With TASK, we obtain for interstitial H near the interface of Al2O3 on As-terminated In0.5Ga0.5As(001) (0.3 Å into the amorphous Al2O3 from interface 2, the lower As-terminated (001) face of In0.5Ga0.5As against Al2O3, bonded to 1 O at charge +1, bonded to 2 Al at charge -1) (remark: one site in one model; includes a wider rearrangement of the stack; its depth differs with its charge; the same calculation in HSE06 missed its lab check) a +1/-1 trap level above the In₀.₅Ga₀.₅As valence band edge of 0.22 eV.